Crystal  Space group  Method  Remark  Result
hexagonal Er3Pd2Al3Si  #189  DFT (PBE)  -  average volume per atom 19.7 Å³ per atom
hexagonal Sc13Fe2Sb3  #174  DFT (PBE)  -  ρ_calc 4.44 g/cc; signed distance to the hull of all other phases (positive above) 47 meV atom⁻¹; cohesive energy 4.37 eV per atom; density of states at the Fermi level 1.09 per eV per atom
SrMg4Se5  R-3m  DFT (r2SCAN)  -  computed bandgap 2.48 eV
FeOsO4  P312  r²SCAN+U  -  bulk modulus B 238 GPa
monoclinic Pd2F5  #5  DFT (r2SCAN)  -  largest altermagnetic band splitting 0.15 eV; average altermagnetic spin splitting 0.031 eV; E(lowest non-altermagnetic order) − E(lowest altermagnetic order) 19.5 meV per magnetic atom
tetragonal La5Mn2Si2H10  #139  DFT (r2SCAN)  -  average volume per atom 14.3 Å³ per atom
triclinic NaLi3WO5  #2  DFT (r2SCAN)  -  magnetic moment per atom 0.00 μB per atom
orthorhombic LiGdSiSe4  #62  DFT (r2SCAN)  the magnetic order is undecided  magnetic moment per atom 0.00 μB per atom
triclinic KSi3AsS5  #1  mBJ  -  mBJ-calculated energy gap Eg 2.34 eV
monoclinic Li3MnF5  #9  DFT (PBE)  -  ρ_calc 2.71 g/cc; signed distance to the hull of all other phases (positive above) 54 meV atom⁻¹; cohesive energy 4.30 eV per atom
Mn2Pt4HgGa  Cmmm  DFT (PBE)  -  magnetic moment per atom 0.00 μB per atom
trigonal SrMg2N2  #164  DFT (r2SCAN)  -  ΔEf -0.87 eV per atom